Calculated properties

Mg2Zn6S7Se [Pm]
functional: LMBJ
theoretical widest gap in the density of states around EF: 3.724 eV
theoretical ε(lowest unoccupied) − ε(highest occupied): 3.724 eV

NaAlSe2 (010) [C2/c], 4.4 Å thin film
functional: PBEsol
electron affinity χ: 2.81 eV

Co4Pd3 [Immm]
functional: PBEsol
bulk modulus K: 216 GPa

Pd6SnSb2 (10-10) [P-62m], 6.4 Å thin film
functional: HSE06
remark: doubtful: it includes the strain energy of another functional's geometry
surface formation energy: 1.07 J m⁻²

Li2Ba2ThS5 (010) [C2/m], 8.4 Å thin film
functional: r²SCAN
theoretical Eg^dir: 2.392 eV

MnFeCoPd [P4mm], neutral Co vacancy, 32-atom cell
functional: PBEsol
avg. 1NN radial relaxation around the defect (+ outward, − inward): -0.030 Å
maximum displacement of a host atom from its unrelaxed position: 0.119 Å

Au2Cu3In [P-62m]
functional: PET-OMat-S (machine-learned potential)
polycrystalline shear modulus in the Voigt-Reuss-Hill approximation: 27.35 GPa
polycrystalline Young's modulus (Hill): 76.33 GPa
elastic stiffness c11: 151.0 GPa
elastic stiffness c12: 120.7 GPa
elastic stiffness c13: 89.38 GPa
elastic stiffness c33: 195.6 GPa

Nb3WCN3 [P3m1]
functional: BEEF-vdW
electronic DOS in a window of about ±0.2 eV centered on the Fermi energy: 0.189 states/eV per atom

Zr8PdPt7Sn2Ge2Si4 [Cm]
functional: PET-MAD-S 1.6 (machine-learned potential)
maximum phonon frequency at Γ (simulation cell): 295.8 cm⁻¹
enthalpy of mixing ΔH_mix from the Pm end members Zr4Pt4SnGeSi2 and Zr4Pd4SnGeSi2: 4.939 meV/atom

SiC [Cm], B substituting for C (site 3 of 7), 7.14% B
functional: r²SCAN-L
electronic DOS in a window of about ±0.4 eV centered on the Fermi energy: 0.037 states/eV per atom

BaSr2Zn (110) [P4/mmm], 11.2 Å thin film
functional: r²SCAN
electronic DOS in a window of about ±0.2 eV centered on the Fermi energy: 1.213 states/eV per atom

Ga2Al2P3As (11-20) [P3m1], 7.8 Å thin film
functional: HSE06
surface formation energy: 0.76 J m⁻²